Simulation summary

Task: estimate the r2SCAN+rVV10 result for amorphous Ge24Sb13Te63 (remark: a learned potential made the glass).
Answer: harmonic specific heat at 500 K 0.217 J g⁻¹ K⁻¹ and harmonic specific heat at 600 K 0.218 J g⁻¹ K⁻¹

Q: What does r2SCAN+rVV10 give for amorphous Ta0.67Bi0.21Al0.06W0.06O2.26 (remark: a learned potential made the glass)?
A: The harmonic specific heat at 100 K is 0.128 J g⁻¹ K⁻¹, the harmonic specific heat at 150 K is 0.184 J g⁻¹ K⁻¹, the harmonic specific heat at 200 K is 0.227 J g⁻¹ K⁻¹, the harmonic specific heat at 250 K is 0.259 J g⁻¹ K⁻¹, the harmonic specific heat at 300 K is 0.284 J g⁻¹ K⁻¹ and the harmonic specific heat at 400 K is 0.317 J g⁻¹ K⁻¹.

Q: What does r2SCAN+rVV10 give for amorphous Al0.45Ti0.3Hf0.25O1.775 (remark: a learned potential made the glass)?
A: The harmonic specific heat at 500 K is 0.597 J g⁻¹ K⁻¹ and the harmonic specific heat at 600 K is 0.623 J g⁻¹ K⁻¹.

Q: What does r2SCAN+rVV10 give for amorphous Sn0.08Sb0.27Se0.65 (remark: a learned potential made the glass)?
A: The harmonic specific heat at 500 K is 0.263 J g⁻¹ K⁻¹ and the harmonic specific heat at 600 K is 0.264 J g⁻¹ K⁻¹.

Task: estimate the r2SCAN+rVV10 result for amorphous Al83Hf17 oxynitride with 43% N (remark: a learned potential made the glass).
Answer: harmonic specific heat at 100 K 0.157 J g⁻¹ K⁻¹, harmonic specific heat at 150 K 0.269 J g⁻¹ K⁻¹, harmonic specific heat at 200 K 0.370 J g⁻¹ K⁻¹, harmonic specific heat at 250 K 0.454 J g⁻¹ K⁻¹, harmonic specific heat at 300 K 0.520 J g⁻¹ K⁻¹ and harmonic specific heat at 400 K 0.611 J g⁻¹ K⁻¹

Task: estimate the r2SCAN+rVV10 result for amorphous Hf–Ti–O (16.7 at.% Hf, 16.7 at.% Ti and 66.7 at.% O) (remark: a learned potential made the glass).
Answer: harmonic specific heat at 500 K 0.455 J g⁻¹ K⁻¹ and harmonic specific heat at 600 K 0.472 J g⁻¹ K⁻¹

Q: What does r2SCAN+rVV10 give for amorphous Hf54Al46 oxide (remark: a learned potential made the glass)?
A: The harmonic specific heat at 500 K is 0.436 J g⁻¹ K⁻¹ and the harmonic specific heat at 600 K is 0.454 J g⁻¹ K⁻¹.

Q: What does r2SCAN+rVV10 give for amorphous Ge0.4Si0.23S0.37 (remark: a learned potential made the glass)?
A: The harmonic specific heat at 100 K is 0.259 J g⁻¹ K⁻¹, the harmonic specific heat at 150 K is 0.346 J g⁻¹ K⁻¹, the harmonic specific heat at 200 K is 0.401 J g⁻¹ K⁻¹, the harmonic specific heat at 250 K is 0.436 J g⁻¹ K⁻¹, the harmonic specific heat at 300 K is 0.459 J g⁻¹ K⁻¹ and the harmonic specific heat at 400 K is 0.486 J g⁻¹ K⁻¹.

Task: estimate the r2SCAN+rVV10 result for amorphous Zn0.74Si0.14In0.12O1.2 (remark: a learned potential made the glass).
Answer: harmonic specific heat at 100 K 0.231 J g⁻¹ K⁻¹, harmonic specific heat at 150 K 0.326 J g⁻¹ K⁻¹, harmonic specific heat at 200 K 0.399 J g⁻¹ K⁻¹, harmonic specific heat at 250 K 0.453 J g⁻¹ K⁻¹, harmonic specific heat at 300 K 0.493 J g⁻¹ K⁻¹ and harmonic specific heat at 400 K 0.545 J g⁻¹ K⁻¹

Task: estimate the r2SCAN+rVV10 result for amorphous Si-H (42 at.% H, balance Si, 1.881 g/cc) (remark: a learned potential made the glass).
Answer: harmonic specific heat at 100 K 0.336 J g⁻¹ K⁻¹, harmonic specific heat at 150 K 0.521 J g⁻¹ K⁻¹, harmonic specific heat at 200 K 0.683 J g⁻¹ K⁻¹, harmonic specific heat at 250 K 0.812 J g⁻¹ K⁻¹, harmonic specific heat at 300 K 0.911 J g⁻¹ K⁻¹ and harmonic specific heat at 400 K 1.04 J g⁻¹ K⁻¹

Task: estimate the r2SCAN+rVV10 result for amorphous Zr0.87Y0.13O1.94 (remark: a learned potential made the glass).
Answer: harmonic specific heat at 100 K 0.176 J g⁻¹ K⁻¹, harmonic specific heat at 150 K 0.279 J g⁻¹ K⁻¹, harmonic specific heat at 200 K 0.359 J g⁻¹ K⁻¹, harmonic specific heat at 250 K 0.417 J g⁻¹ K⁻¹, harmonic specific heat at 300 K 0.459 J g⁻¹ K⁻¹ and harmonic specific heat at 400 K 0.511 J g⁻¹ K⁻¹

Task: estimate the r2SCAN+rVV10 result for amorphous hafnium zirconium oxynitride (Zr/(Hf+Zr) = 0.13, N/(N+O) = 0.06) (remark: a learned potential made the glass).
Answer: harmonic specific heat at 100 K 0.118 J g⁻¹ K⁻¹, harmonic specific heat at 150 K 0.176 J g⁻¹ K⁻¹, harmonic specific heat at 200 K 0.221 J g⁻¹ K⁻¹, harmonic specific heat at 250 K 0.256 J g⁻¹ K⁻¹, harmonic specific heat at 300 K 0.281 J g⁻¹ K⁻¹ and harmonic specific heat at 400 K 0.313 J g⁻¹ K⁻¹

Q: What does r2SCAN+rVV10 give for amorphous Si64Mg36 oxynitride with 29% N (remark: a learned potential made the glass)?
A: The harmonic specific heat at 500 K is 1.00 J g⁻¹ K⁻¹ and the harmonic specific heat at 600 K is 1.06 J g⁻¹ K⁻¹.

Task: estimate the r2SCAN+rVV10 result for amorphous Ta63La37 oxide (remark: a learned potential made the glass).
Answer: harmonic specific heat at 500 K 0.350 J g⁻¹ K⁻¹ and harmonic specific heat at 600 K 0.361 J g⁻¹ K⁻¹

Q: What does r2SCAN+rVV10 give for amorphous Nb60Hf33Te7 oxide (remark: a learned potential made the glass)?
A: The harmonic specific heat at 500 K is 0.453 J g⁻¹ K⁻¹ and the harmonic specific heat at 600 K is 0.469 J g⁻¹ K⁻¹.

Q: What does r²SCAN give for amorphous Fe71B21Ta8 (remark: a learned potential made the glass)?
A: The harmonic specific heat at 100 K is 0.197 J g⁻¹ K⁻¹, the harmonic specific heat at 150 K is 0.276 J g⁻¹ K⁻¹, the harmonic specific heat at 200 K is 0.325 J g⁻¹ K⁻¹, the harmonic specific heat at 250 K is 0.355 J g⁻¹ K⁻¹, the harmonic specific heat at 300 K is 0.376 J g⁻¹ K⁻¹ and the harmonic specific heat at 400 K is 0.400 J g⁻¹ K⁻¹.